{"compound": "Rb2GeClBr3", "space_group": "Immm", "method": "PBEsol", "hole effective mass (harmonic mean over directions) [m_e]": 0.144, "G_Hill [GPa]": 8.52, "modulus of elasticity (Hill average) [GPa]": 22.32, "Poisson's ratio from the Hill-averaged bulk and shear moduli": 0.310, "longitudinal wave speed cL in a polycrystal [km s⁻¹]": 2.921, "polycrystalline shear wave velocity [km s⁻¹]": 1.532}
{"compound": "ordered AlP0.2Sb0.8", "space_group": "I-4", "method": "LDA", "hole effective mass (harmonic mean over directions) [m_e]": 0.227}
{"compound": "spinel magnesium scandium selenide", "method": "PBEsol", "hole effective mass (harmonic mean over directions) [m_e]": 0.402}
{"compound": "Ba1 Li2 S1 Si1 Te3", "space_group": "Cm", "method": "r2SCAN", "hole effective mass (harmonic mean over directions) [m_e]": 0.652, "G_Hill [GPa]": 14.34, "modulus of elasticity (Hill average) [GPa]": 36.93, "maximum zone-centre vibrational frequency of the computational cell [cm-1]": 492.8, "Poisson's ratio from the Hill-averaged bulk and shear moduli": 0.288, "longitudinal wave speed cL in a polycrystal [km s⁻¹]": 3.398}